First-principles data

We ran r2SCAN+rVV10 on the reaction O-H* + O-AlMe(OiPr)* → (O)2Al(OiPr)* + CH4 (later ligand exchange; following O-H* + AlMe2(OiPr) → O-AlMe(OiPr)* + CH4; the grafted Al is bonded to one O and one OH of the surface) on hydroxylated monoclinic HfO2(-111), with 2.3 terminal OH and 2.3 bridging OH per nm² (1.31 nm² cell) and found that its d(H–C) at the TS (bond formed) is 1.40 angstrom, its R(O-H) in the transition-state geometry, bond broken is 1.30 angstrom, its R(Al-C) in the transition-state geometry, bond broken is 2.10 angstrom and its lower bound on the imaginary vibrational wavenumber of the transition state is 1360 cm⁻¹.